crystal  system  functional  remark  result
reaction Ir(MeCp)(cod)* → Ir(cyclo[CCH2CH2CHCHCH2CH2CH])(MeCp)* + H* on Ir(111) precovered with 3.7 N per nm²  1.61 nm² cell, cod: 1,5-cyclooctadiene  rev-vdW-DF2  this method puts whole depositions too far uphill; an adsorbate's ring lies on the surface, and has nearly left its metal  ΔE of reaction with adsorbates at infinite separation -1.86 eV
the reaction SiClOCH3* → SiOCH3* + Cl* on Si-terminated HfSi(210) (axes b < c < a)  -  RPBE//rev-vdW-DF2  not checked against measurements  ΔE of reaction with adsorbates at infinite separation -0.34 eV
the reaction CoH(PF3)4* → Co(PF3)4* + H* on Co/Si-terminated CoSi2(110)  -  optB88-vdW//rev-vdW-DF2  this method puts whole depositions too far uphill  ΔE of reaction with adsorbates at infinite separation 0.31 eV
organosilicate glass (SiCOH) with CH3/Si = 1 (Si22C22O33H66 model)  reaction Si-CH3 + H2S → Si-SH + CH4 of one molecule with one Si-CH3 bond, mean over 3 typical bonds  rev-vdW-DF2 on r2SCAN+rVV10 geometries  the same calculation in r2SCAN+rVV10 missed its lab check on reaction energies; the glass is a bond-switching model  E(reacted glass) + E(gas-phase by-product) − E(pristine glass) − E(gas-phase reactant) -0.65 eV
step Si2H6* + Cl* → SiH3SiH2* + HCl* on Rh(211) with a preadsorbed Cl coverage of 5.6 nm⁻²  1.07 nm² cell  r2SCAN+rVV10//rev-vdW-DF2  not checked against measurements; an adsorbed state may be short-lived; only a state on top of the layer, and a chemisorbed one may have been missed; it may split as it lands; a bond is so stretched that an adsorbate may be little more than its pieces; the slab's lower magnetic state isn't used  ΔE of reaction with adsorbates at infinite separation -1.86 eV
the reaction SiH3Cl* → SiH3* + Cl* on Si-terminated tetragonal WSi2(112) precovered with 16.9 F per nm²  1.24 nm² cell  optB88-vdW//rev-vdW-DF2  not checked against measurements; the surface itself rearranges; the layer rearranges into a higher form than its reference, and a lower one may exist; the layer has a lower arrangement that the search missed; may include a further rebuilding of the surface  ΔE of reaction with adsorbates at infinite separation 0.83 eV
the reaction N2H4* → 2 NH2* on Ru(0001) precovered with 5.9 Cl per nm²  1.02 nm² cell  RPBE//rev-vdW-DF2  not checked against measurements  ΔE of reaction with adsorbates at infinite separation -1.02 eV
elementary reaction Al(C2H5)3Br(ads) + ZrBr3(ads) → Al(C2H5)2Br(ads) + Zr(C2H5)Br3(ads) on the Al-terminated (110) surface of ZrAl3 (D0_23)  -  rev-vdW-DF2  this method puts whole depositions too far uphill  ΔE of reaction with adsorbates at infinite separation -1.08 eV
reaction Al(CH3)* → Al* + CH3* on Al/Cu-terminated η2-CuAl(001) (axes b < c < a)  -  RPBE//rev-vdW-DF2  this method puts whole depositions too far uphill  ΔE of reaction with adsorbates at infinite separation 0.01 eV
hydroxylated bixbyite In2O3(111) with 3.4 bridging OH/nm²  reaction O-InMe2* + O → O-InOMe* + Me (ligand's substitution by a radical; following O-H* + InMe3 → O-InMe2* + CH4; the grafted In is bonded to one O and one OH of the surface), 1.78 nm² cell  rev-vdW-DF2//r2SCAN+rVV10  not checked against measurements  reaction energy from separated reactants to separated products -0.60 eV; E_rxn with the gaseous product still adsorbed, relative to the separated reactants -0.94 eV; product desorption energy 0.34 eV
reaction SiH2Cl2* → SiH2Cl* + Cl* on Si-terminated PtSi(011) (axes b < a < c) precovered with 3.8 CH2CHCH2 per nm²  1.58 nm² cell  optB88-vdW//rev-vdW-DF2  not checked against measurements  ΔE of reaction with adsorbates at infinite separation -0.85 eV
amorphous CaMgSi2O6  reaction Mg-O + HF → Mg-F + H-O of one molecule with one Mg-O bond, mean over 3 typical bonds  rev-vdW-DF2 on r2SCAN+rVV10 geometries  the same calculation in r2SCAN+rVV10 missed its lab check on reaction energies; a learned potential made the glass; the search is unsure in glasses with a metal; many such bonds gave no path; at some sites the attacked bond doesn't fully break  energy of the product minus that of the free molecule plus the empty glass -0.32 eV
GaAs (110) surface, otherwise clean  reaction PHC(CH3)3* → PH* + H* + CH2C(CH3)2(g) (β-hydride elimination; the group's β H atom goes to a surface As atom that is three or more bonds from its site) at two bonded surface atoms (Ga-PHC(CH3)3 and As-H), 1.35 nm² cell  r2SCAN+rVV10  not checked against measurements  E_rxn to fully separated products 2.42 eV; reaction energy to the adsorbed products, before desorption 2.08 eV; product desorption energy 0.34 eV
H-passivated AlN(0001), except at the reaction site  reaction H2(g) + C2H5* → H* + C2H6(g) (exchange with a surface group; the molecule's H atom bonds to the surface group's C atom, and the rest of the molecule stays on the surface) at a surface Al atom, H on three top atoms in four, a neighbouring Al bears H, 1.00 nm² cell  HSE06-D3(BJ)//r2SCAN+rVV10  not checked against measurements  reaction energy from separated reactants to separated products 0.33 eV; reaction energy at the most stable site found, from separated reactants to separated products 0.17 eV
reaction Al(CH3)3* → Al(CH3)2* + CH3* on Al-terminated γ-TiAl(110) precovered with 17.5 Al per nm²  1.37 nm² cell  RPBE//rev-vdW-DF2  this method puts whole depositions too far uphill; an adsorbed state may be short-lived  ΔE of reaction with adsorbates at infinite separation -0.22 eV
otherwise H-terminated Ge(110)  reaction SiCl3* + H* → SiCl2* + HCl(g) (elimination from an adsorbed fragment; the group's Cl leaves with the other site's H) at two bonded surface atoms (Ge-SiCl3 and Ge-H), 1.36 nm² cell  RPBE//r2SCAN+rVV10  not checked against measurements  reaction energy to the separated products at the best site found 1.79 eV
a-SrTiO3  reaction Sr-O + HCl → Sr-Cl + H-O of one molecule with one Sr-O bond, at one 2.48 Å bond picked for a low transition state, with the attacked Sr bonded to 7 O, and the leaving O to 1 Ti and 3 Sr at angles of 96°, 98° and 156° to the bond  PBE0-D3(BJ) on r2SCAN+rVV10 geometries  the same calculation in r2SCAN+rVV10 missed its lab check on reaction energies; a learned potential made the glass; other bonds change too; the search is unsure in glasses with a metal; the molecule falls apart with no barrier; the attacked bond doesn't fully break  energy of the product minus that of the free molecule plus the empty glass -1.97 eV
elementary step H2O(ad) → OH(ad) + H(ad) on acac-modified Mo(321) (ligand density 1.8 nm⁻²)  1.67 nm² cell, acac: acetylacetonate  r2SCAN+rVV10//rev-vdW-DF2  not checked against measurements; the layer has a lower arrangement that the search missed  ΔE of reaction with adsorbates at infinite separation -2.14 eV
amorphous Zn2SiO4  reaction Zn-O + HF → Zn-F + H-O of one molecule with one Zn-O bond, at one 2.05 Å bond picked as typical, with the attacked Zn bonded to 4 O, and the leaving O to 1 Si and 2 Zn at angles of 104° and 116° to the bond  PBE0-D3(BJ) on r2SCAN+rVV10 geometries  the same calculation in r2SCAN+rVV10 missed its lab check on reaction energies; a learned potential made the glass; other bonds change too; the search is unsure in glasses with a metal  energy of the product minus that of the free molecule plus the empty glass 0.94 eV
CHCCHCHCHC(ads) → CCHCHCHCC(ads) + H(ads) on RuAl(110) with mixed Al/Ru termination  -  RPBE//rev-vdW-DF2  not checked against measurements  ΔE of reaction with adsorbates at infinite separation 0.08 eV
reaction Ti(N(CH3)2)2Cl2* → Ti(N(CH3)2)2Cl* + Cl* on Si/Ti-terminated Ti5Si3(0001)  -  optB88-vdW//rev-vdW-DF2  this method puts whole depositions too far uphill; the program warned about an electronic state  ΔE of reaction with adsorbates at infinite separation -1.29 eV
reaction Mo(cyclo[CCHCHCHCHCH])* → Mo* + cyclo[CCHCHCHCHCH]* on Mo/Si-terminated tetragonal MoSi2(110)  -  r2SCAN+rVV10//rev-vdW-DF2  this method puts whole depositions too far uphill  ΔE of reaction with adsorbates at infinite separation 1.48 eV
F/Si0.5Ge0.5(100)-(2×1) at a coverage of one F on each dimer atom  etch step (*Ge)(*Si)(*SiF)GeF + F2(g) → (*Ge)(*Si)GeF2 + *SiF2 (F2 breaking the Ge-Si dimer bond), at the Ge that starts bonded to F at 1.75, Si at 2.40, Si at 2.47 and Ge at 2.44 Å, whose 2.47 Å bond breaks, 1.22 nm² cell  rev-vdW-DF2//r2SCAN+rVV10  not checked against measurements; one random arrangement of the alloy  ΔE_rxn from isolated reactants to product -7.26 eV
monoclinic HfO2(-111) ALD starting surface with 2.3 terminal hydroxyls and 2.3 bridging hydroxyls (OH) per nm²  reaction O-Hf(NMe2)3* + OH → O-Hf(NMe2)2(OH)* + NMe2 (ligand's substitution by a radical; following O-H* + Hf(NMe2)4 → O-Hf(NMe2)3* + HNMe2; the grafted Hf is bonded to two O of the surface), 1.31 nm² cell  ωB97M-V//r2SCAN+rVV10  not checked against measurements  reaction energy from separated reactants to separated products -1.74 eV